MoPd8 in I4/mmm, tetragonal, +1.5% biaxial strain parallel to (001), zero out-of-plane strain by HSE06 hybrid DFT -> energy relative to the unstrained cell 8.267 meV/atom, mean in-plane stress, positive in tension 5.622 GPa
SbTe in Fm-3m, cubic by AM05 -> density of states within about 0.2 eV of the Fermi level 0.634 states/eV per atom, mean Fermi velocity 13.77 10⁵ m/s
MnCN2 in R-3m, rhombohedral by SevenNet-l3i5 (machine-learned potential) -> formation energy -0.1 eV/atom
brookite TiO2, +2.25% shear deformation between [010] and [001] by r2SCAN meta-GGA -> electron effective mass 1.41 m_e [experiment: unstrained TiO2 (anatase, I41/amd): electron mass 1 m_e (approximate)]
C6H2B2Cl2Se4 in P-1, triclinic by r²SCAN+D3(BJ) -> volume 19 Å³/atom
Li5PTe in P4/mmm, tetragonal, using the Li5PSe cell parameters by GGA-PBEsol -> electron effective mass 0.43 m_e
CsMnVCl6 in P312, trigonal by DFT-LDA (remark: doubtful: it includes the strain energy of another functional's geometry) -> formation energy -1.4 eV/atom
cinnabar CdTe, +2.4% shear deformation between [11-20] and [0001] by WC (remark: doubtful: the gap is so narrow that the bands may be crossed or inverted) -> computed band gap 0.1 eV [experiment: unstrained CdTe (F-43m): band gap 1.56 eV (bulk)]
LuHfZr2N4 in P2/m, monoclinic by r2SCAN meta-GGA -> bulk modulus 248 GPa
Ta4HfSSe9 in R3m, rhombohedral by r²SCAN+rVV10 -> volume 22 Å³/atom
Cd2TlAlCl4 in Cm, monoclinic by r2SCAN meta-GGA -> formation energy -1.1 eV/atom
MgZnSe2 in P3m1 by HSE06@PBE -> computed smallest direct gap 2.642 eV
CClN in I4mm, at 4 GPa by HISS -> computed smallest direct gap 6.604 eV
Ga4AlBAs4Sb2 in Cm, monoclinic by HSEsol -> computed smallest direct gap 1.070 eV, hole mass (harmonic mean over directions) 0.148 m_e
TaTiCo3Cu in R3m by GGA-PBEsol -> formation energy -0.2 eV/atom
SiH3F2NOS in P-1, at 0.5 GPa by HSE06+D3 -> computed band gap 7.2 eV
LaCu2O4 in I4_1/a, tetragonal by HSE06 hybrid DFT -> volume 12 Å³/atom
Fe2Ru9Pd in P4/mmm by r2SCAN meta-GGA (remark: doubtful) -> density of states within about 0.4 eV of the Fermi level 1.026 states/eV per atom, spin polarisation near the Fermi level 1.21 %, largest spin moment on one atom 2.726 μB
MnPt4Cd3 in Pmmm, orthorhombic, using the MnPt4Zn3 cell parameters by DFT-LDA -> density of states within about 0.2 eV of the Fermi level 0.274 states/eV per atom, spin polarisation near the Fermi level -8.08 %, largest spin moment on one atom 3.607 μB
Pd3Co2 in Cmmm by GGA-PBEsol -> density 11.03 g/cm³, mean distance to the nearest neighbour 2.474 Å, lattice constant a 3.983 Å, lattice constant b 12.43 Å, lattice constant c 2.659 Å, mean distance from the Pd site to its first shell of neighbours 2.708 Å
FeGe2 in I4/mcm, -1.5% uniaxial strain along [001] by PBEsol+DMFT -> largest lasting moment of a d shell in the paramagnet 0.934 μB, largest instantaneous moment of a d shell 1.893 μB, mass enhancement of the quasiparticles 2.665
TiFe2Al in Fm-3m by LDA (VWN) -> magnetic moment 0.2 μB/atom [experiment: TiFe2Al (phase not stated): saturation moment per atom 0.0275 μB (4.2 K)]
Sr2Pt6Si in C2/m, monoclinic, [100] axis strained uniaxially by +1.5% by r2SCAN meta-GGA -> density of states within about 0.2 eV of the Fermi level 0.306 states/eV per atom, energy relative to the unstrained cell 1.950 meV/atom, uniaxial stress, positive in tension 2.311 GPa
TiZrTaSe6 in P3m1, -3% biaxial strain in the (0001) plane by r²SCAN+rVV10 -> computed band gap 0.0 eV